Compound, Case, Theory, Remark, log10 of the backward rate constant in site⁻¹ s⁻¹ at 300 °C and unit coverages
Langmuir–Hinshelwood step H₂* + Cl* → HCl* + H* on the (110) surface of Mo precovered with 8.9 Cl per nm², A = 1.12 nm², harmonic transition-state theory on optB88-vdW//rev-vdW-DF2, "the same calculation in rev-vdW-DF2 missed its lab check on clean surfaces' barriers; the layer rearranges into a higher form than its reference, and a lower one may exist; the barrier may be too high, as the path starts above the reactants' lowest state", 5.7